DFT results

Task: estimate the HSE06 result for Cs2TeBr2F4 [P-1].
Answer: theoretical least direct gap 4.04 eV and theoretical band gap with spin-orbit coupling 3.88 eV